DFT results

compound  symmetry  system  method  Sb Mössbauer shift δ (w.r.t. InSb) [mm/s]  quadrupolar coupling constant at the Sb nucleus [mm/s]  V_zz(Sb) [×10²¹ V/m²]  η_Q(Sb)
Y6GaSb2  P-62m  121Sb Mössbauer spectrum  r²SCAN+rVV10  1.86  -0.18  0.41  0.00